1. Fe5 Ir4 (I4/mmm): PBEsol (remark: not the ground state) mean atomic volume 12.2 Å³ per atom
2. Mg3RhCu2In3 (P-62m): MACE-MPA-0 (machine-learned potential) mean atomic volume 18.6 Å³ per atom
3. InSb2O4Cl (P4/mmm): SevenNet-l3i5 (machine-learned potential) mean atomic volume 15.7 Å³ per atom
4. Nb3 Ta3 W1 (Cm): PET-OMAD-S (machine-learned potential) mean atomic volume 17.3 Å³ per atom
5. Hf1 Te4 (P4/mcc): PET-OMat-S (machine-learned potential) mean atomic volume 33.2 Å³ per atom
6. Ag2 Ca1 Zn2 (I4/mmm): PET-MAD-S 1.6 (machine-learned potential) mean atomic volume 20.3 Å³ per atom
7. Cu2 Ge1 S1 Se1 Te1 (P1): PET-OMat-S (machine-learned potential) mean atomic volume 22.7 Å³ per atom
8. Mg1 O5 Sr1 Zn3 (Cm): r2SCAN mean atomic volume 11.4 Å³ per atom